DFT results

| Crystal | Case | Theory | Remark | Decimal logarithm of the barrier-crossing rate constant in s⁻¹ from the initial state at 100 °C | Decimal logarithm of the barrier-crossing rate constant in s⁻¹ from the initial state at 200 °C | Decimal logarithm of the barrier-crossing rate constant in s⁻¹ from the initial state at 300 °C | Decimal logarithm of the barrier-crossing rate constant in s⁻¹ from the initial state at 400 °C |
|---|---|---|---|---|---|---|---|
| amorphous SiO₂ with 4.1 × 10¹⁴ OH groups/cm² | reaction O-H* + O-Mg(EtCp)* → (O)2Mg* + EtCpH (later ligand exchange; following O-H* + Mg(EtCp)2 → O-Mg(EtCp)* + EtCpH; the grafted Mg is bonded to one O and one OH of the surface), A_cell = 1.45 nm² | transition-state theory on RPBE//r2SCAN+rVV10 | r2SCAN+rVV10 missed its lab check on barriers; one patch of a glass that a learned potential made; the products lie above the transition state; this method's largest rise lies between other states | 6.8 | 8.1 | 8.9 | 9.5 |